DFT results

first transition state in the aqueous cleavage of the Al-F bond of AlF2(H2O)3-F by F⁻, 3 further explicit waters, etchant at 1 mol/L, a path on which the metal first binds the new group; at this point: Al-F forms
functional: ωB97M-V/SMD//B3LYP-D4
Al–F(leaving group) Wiberg bond index: 0.51
IAO charge on the central Al atom: 1.55 e
leaving-fluorine IAO charge: -0.69 e
bond order (Wiberg) of the nascent Al–F bond: 0.11

otherwise clean Si(001) 2×1 surface with one C atom in the nearest equivalent outermost-layer site not bonded to the site, reaction BH2* → BH* + H* (decomposition of an adsorbed fragment; the group's H moves to a surface Si atom that is three or more bonds from its site, and its B atom bonds to a surface Si atom that is bonded to its site) at the two atoms of one dimer (Si-BH2 and Si-H), 2.36 nm² cell
functional: transition-state theory on RPBE//r2SCAN+rVV10
remark: r2SCAN+rVV10 missed its lab check on barriers; the reference surface relaxed to a lower form; the surface rearranged as it relaxed
decadic logarithm of the kinetic constant for passing over the barrier, k in s⁻¹, at 400 °C: 4.5
decadic logarithm of the kinetic constant for passing over the barrier, k in s⁻¹, at 600 °C: 6.5
decadic logarithm of the kinetic constant for passing over the barrier, k in s⁻¹, at 800 °C: 7.7
decadic logarithm of the kinetic constant for passing over the barrier, k in s⁻¹, at 1000 °C: 8.6